DFT results

## RhCo (space group C2/m), (001) face, 12.9 Å slab
DFT-PBEsol results
computed band gap: 0.00 eV

## MoWCrPdN (space group Pmmm)
SCAN results
remark: doubtful: it includes the strain energy of another functional's geometry
energy of mixing from Mo2CrPdN and W2CrPdN in the P4/mmm structure: 31.46 meV/atom

## Zr2MoCu (space group Fm-3m), neutral zirconium vacancy, 32-atom simulation cell, with respect to the elemental phases
DFT-PBEsol results
remark: doubtful
formation energy: 3.53 eV

## Ir2NiCu2Al3 (space group Cmm2), neutral N interstitial, 32-atom cell
TM results
density of states within about 0.4 eV of the Fermi level: 0.500 states/eV per atom

## YHSe2 (space group P21/m)
vdW-DF2 results
formation energy: -1.29 eV/atom

## β-Nb2C, lanthanum-on-niobium substitution, with 16.7% lanthanum
DFT-PBEsol results
density of states within about 0.4 eV of the Fermi level: 0.651 states/eV per atom

## Cd3AsI3 (space group Pm), tin-on-arsenic substitution, 1 out of 4
DFT-r2SCAN results
lattice constant a: 7.598 Å
lattice constant b: 4.468 Å
lattice constant c: 8.026 Å
mean distance from the doped site to its 4 nearest neighbours: 2.743 Å
change in volume per atom: 2.170 %

## IrPt4Ni5 (space group P4/mmm), (110) surface, 7.6 Å film
DFT-PBEsol results
surface energy: 2.56 J/m2